r2SCAN+rVV10 run on auric chloride (AuCl₃) (P2₁/c), 197Au nuclear gamma resonance (NGR) spectrum finished: Au Mössbauer ΔE_Q = -0.77 mm/s, Au-site V_zz = -6.40 ×10²¹ V/m², η of the EFG at Au = 0.90
r2SCAN + spin-orbit coupling run on Fr2RbVF6 (R-3m) finished: magnetocrystalline anisotropy constant = -0.092 MJ/m³, magneto-crystalline anisotropy energy E_MCA = -0.12 meV per magnetic atom
DFT (r2SCAN) run on RhGa₂Ge (Cmcm) finished: elastic stiffness C66 = 15.6 GPa
HSE06 + spin-orbit coupling run on Ag₃SbSe₄ (I4̄2m), hole carriers finished: thermoelectric power (TEP) at 300 K with doping of 1e+18 per cubic centimetre = 502 μV/K, thermoelectric power (TEP) at 300 K with doping of 1e+19 per cubic centimetre = 307 μV/K, thermoelectric power (TEP) at 300 K with doping of 1e+20 per cubic centimetre = 139 μV/K, thermoelectric power (TEP) at 300 K with doping of 1e+21 per cubic centimetre = 57 μV/K